Calculated properties

r2SCAN+U+rVV10 run on Tl2AgCuBr6 (P2_1/c) finished: mean atoms-in-molecules (AIM) basin volume for Tl = 31.3 Å³, mean atoms-in-molecules (AIM) basin volume for Ag = 16.9 Å³, mean atoms-in-molecules (AIM) basin volume for Cu = 11.7 Å³, mean atoms-in-molecules (AIM) basin volume for Br = 31.4 Å³
r2SCAN run on YMgAu4Ga2 (R-3m) finished: ε″ (interband, 3 eV) = 12, ε″ (interband, 5 eV) = 6.1
r2SCAN+U shifted to the HSE06 gap run on CsLi2CeCl6 (R-3) finished: long-wavelength index of refraction = 1.53, electronic contribution to the dielectric constant = 2.33, index of refraction at 589 nm = 1.54, long-wavelength birefringence = 0.013, optical anisotropy Δn (589 nm) = 0.014, Abbe number = 62
r2SCAN run on Sr2NiCuN (P4/mmm) finished: volume magnetization μ0M = 0.040 T, spin polarization P at the Fermi energy = 0.0 %
r2SCAN run on Y2PdAu3Ga4 (P-4m2) finished: real part of the dielectric function at 633 nm = -6.6, imaginary permittivity ε″ at 633 nm = 15
r2SCAN run on La6MgCo3 (Cmc2_1) finished: E_form = 0.05 eV/atom
r2SCAN+U run on KBe2VF8 (R-3) finished: Be–F nearest-neighbor distance = 1.48 Å, V–F nearest-neighbor distance = 1.94 Å, K–F nearest-neighbor distance = 2.83 Å
r2SCAN run on Nb12Bi3Sb (Pmmm) finished: L* = 81, colour parameter a* = -3, colour coordinate b* = 2, C* (CIELAB color) = 3